{"compound": "Heusler LuAu2In", "system": "(110) face, 9.8 Å thick layer", "method": "GGA-PBEsol", "density of states within about 0.2 eV of the Fermi level [states/eV per atom]": 0.549}
{"compound": "Au2InSn", "space_group": "Pmn21", "system": "(100) surface, 8.1 Å film", "method": "GGA-PBE", "remark": "doubtful", "density of states within about 0.2 eV of the Fermi level [states/eV per atom]": 0.339}
{"compound": "orthorhombic intermetallic La2Ni2Ga3Al", "space_group": "Cmmm, #65", "system": "(100) face, 10.6 Å thick layer", "method": "PW91", "density of states within about 0.2 eV of the Fermi level [states/eV per atom]": 0.955}
{"compound": "orthorhombic intermetallic AuCuSn8", "space_group": "C222, #21", "system": "(100) face, 12.9 Å thick layer", "method": "r²SCAN", "density of states within about 0.2 eV of the Fermi level [states/eV per atom]": 0.432}